Calculated properties

[r2SCAN+rVV10] orthorhombic BiMg2N (Imma): magnetic moment = 0.0 μB per atom
[r²SCAN] orthorhombic Cu2Pt3Ti (Cmmm): magnetic moment = 0.0 μB per atom
[r2SCAN+rVV10] rhombohedral Bi6O12W (R-3): density = 9.38 g/cm³, energy above competing phases = 16 meV/atom, cohesive energy = 4.64 eV/atom
[diffusion Monte Carlo on cohesion (with LDA's fixed nodes, against r2SCAN+rVV10)] orthorhombic AsS6Sb3 (Pmc21): correction by diffusion Monte Carlo to the cohesive energy = -0.22 eV per atom
[r²SCAN] orthorhombic AlFeMn2 (Imm2): volume = 13 Å³ per atom
[derived from the RPA on the volume (on r2SCAN's orbitals)] rhombohedral S2TlY (R-3m): density by the RPA = 5.77 g/cm³
[PBEsol+DMFT at 600 K with a fixed double counting, paramagnetic] tetragonal Mn4Si2Zr (P42/mnm), double counting: fixed, bands: pbesol, kelvin: 600: paramagnet's gap by DMFT = 0.0 eV, mass enhancement by DMFT = 2.88, electronic heat capacity coefficient γ by DMFT, per formula unit = 53.3 mJ/(mol K²), paramagnet's largest lasting local moment along one axis by DMFT = 1.42 μB, largest instantaneous local moment along one axis by DMFT = 2.47 μB
[r2SCAN+rVV10] Mg2HgZnSe4 (I-42m): formation energy = -1.0 eV per atom
[HSE] orthorhombic NbO4V (Pbcn): formation energy = -2.8 eV per atom
[HSE] KMgAs (P4/nmm): calculated least direct gap = 1.98 eV
[r²SCAN] cubic BaCoH6K (F-43m): volume = 13 Å³ per atom
[r2SCAN+U+rVV10] vivianite-type Ni3(PO4)2·8H2O: shear modulus = 34 GPa, Young's modulus = 85 GPa
[the RPA on formation and cohesion (on r2SCAN's orbitals)] V3Mo2Ru (Cmmm): formation energy by the RPA = -0.24 eV per atom
[r2SCAN+rVV10] trigonal Ge3SeTe2(10-12) surface (P-3m1): surface energy = 0.3 J/m²
[r2SCAN+rVV10] orthorhombic B4CrY (Pbam), no spin: density = 5.27 g/cm³, cohesive energy = 6.23 eV/atom; vs observed: B4CrY (B4CrY type, Pbam): density 5.14 g/cm³
[HSEsol] monoclinic GeRb2Te4 (P21/c): volume = 39 Å³ per atom